Calculated properties

We ran PBEsol on Pb3Cd2Se5 (space group R-3m) (-1% uniaxial strain along [11-20]) and found that its strain energy E_s is 0.522 meV/atom and its tension-positive uniaxial stress is -0.599 GPa.